Computed values

compound	symmetry	method	linear specific heat coefficient [mJ/(mol K²)]
BaPt2	Fd-3m	PBEsol with the coupling to phonons	4.84